We ran r²SCAN+U on orthorhombic RbFeO2 (Ima2) and found that its net magnetic moment μ is 0.00 μB/atom.